{"formula": "trigonal Mg3HgZn2Te6", "sg": "P3m1, No. 156", "xc": "DFT-r2SCAN", "effective mass of electrons [m0]": 0.13}